When double perovskite Ba2MnMoO6 is calculated with PBE+U, the formation energy is -2.69 eV per atom.
When GaB3N3P (space group P3m1) is calculated with SevenNet-l3i5 (machine-learned potential) (remark: doubtful: it includes the strain energy of another functional's geometry), the formation energy is 0.09 eV per atom.
When SrAg5 (space group P6/mmm) is calculated with MACE-MPA-0 (machine-learned potential), the formation energy is -0.20 eV per atom.
When Fe3Co2Cu7 (space group P-4m2) is calculated with PBEsol, the formation energy is 0.17 eV per atom.
We ran PBEsol on Si5C7 (space group Cm) and found that its formation energy is 0.40 eV per atom.
When NbMo2Se4 (space group C2/m) is calculated with SevenNet-l3i5 (machine-learned potential), the formation energy is -0.52 eV per atom.
We ran vdW-DF-cx on HfTiZr2O8 (space group C222) (remark: doubtful: it includes the strain energy of another functional's geometry) and found that its formation energy is -3.54 eV per atom.
We ran PBE on SnGeSiO6 (space group P2) and found that its formation energy is -1.81 eV per atom.
We ran vdW-DF2 on TiSi3C4 (space group P3m1) (remark: doubtful: it includes the strain energy of another functional's geometry) and found that its formation energy is -0.22 eV per atom.
We ran MACE-MPA-0+D3(BJ) (machine-learned potential) on KBa4Sb3O (space group I4/mcm) and found that its formation energy is -1.39 eV per atom.
When Rh4PAs (space group R-3m) is calculated with r²SCAN+rVV10 (remark: doubtful: it includes the strain energy of another functional's geometry), the formation energy is -0.66 eV per atom.
When Ge2SeTe (space group R-3m) is calculated with PBE, the formation energy is -0.13 eV per atom.
When 3R-MoSSe (space group R3m) is calculated with revTPSS (remark: doubtful: it includes the strain energy of another functional's geometry), the formation energy is -0.79 eV per atom.
When CrTiVN3 (space group P-3m1) is calculated with PBEsol, the formation energy is -1.23 eV per atom.
When BePbCTe (space group I212121) is calculated with PBEsol, the formation energy is 0.67 eV per atom.
When HgPBr (space group Cm) is calculated with PBE+D4 (remark: doubtful: it includes the strain energy of another functional's geometry), the formation energy is -0.07 eV per atom.
We ran PET-OMat-S (machine-learned potential) on Hg2SeTe (space group P-4m2) and found that its formation energy is -0.17 eV per atom.
We ran PBEsol on Ag2HgO2 (space group I4/mmm) (remark: doubtful: it includes the strain energy of another functional's geometry) and found that its formation energy is -0.03 eV per atom.
When CdZn5S6 (space group P3m1) is calculated with PBE, the formation energy is -0.78 eV per atom.
When Ba3Ca (space group Fm-3m) is calculated with PBE, the formation energy is 0.03 eV per atom.
When Nb2CoAlS2 (space group Pm) is calculated with LDA (remark: doubtful: it includes the strain energy of another functional's geometry), the formation energy is -0.80 eV per atom.
We ran PBE on Ta3V3Ga5 (space group P63/mmc) and found that its formation energy is -0.12 eV per atom.
We ran r2SCAN on ZnIn2PbO6 (space group P-6m2) and found that its formation energy is -1.36 eV per atom.
When Ta3Mo2CrN6 (space group C2/m) is calculated with r2SCAN (remark: doubtful: it includes the strain energy of another functional's geometry), the formation energy is -0.81 eV per atom.
When MgPb3Zn2Te6 (space group P3m1) is calculated with BLYP, the formation energy is -0.52 eV per atom.
When Ag2MnSiO5 (space group P4/nmm) is calculated with PBE+U, the formation energy is -1.67 eV per atom.
We ran PET-MAD-S 1.6 (machine-learned potential) on Au3CuSn4 (space group P2/m) and found that its formation energy is -0.08 eV per atom.
When SnGe2S2O4 (space group P1) is calculated with PBEsol, the formation energy is -1.15 eV per atom.
When Si6C5Ge (space group P3m1) is calculated with PBE (remark: doubtful: it includes the strain energy of another functional's geometry), the formation energy is -0.04 eV per atom.
We ran r2SCAN on ZrTiGe2 (space group Pmmn) (remark: doubtful: it includes the strain energy of another functional's geometry) and found that its formation energy is -0.56 eV per atom.
When Ti3P-type Ta3Si is calculated with MACE-MPA-0 (machine-learned potential), the formation energy is -0.45 eV per atom. Measurements on Ta3Si (P42/n) find a formation enthalpy of -37 kcal/mol (298 K).
We ran LDA on Ga3InP4 (space group R3m) and found that its formation energy is -0.35 eV per atom.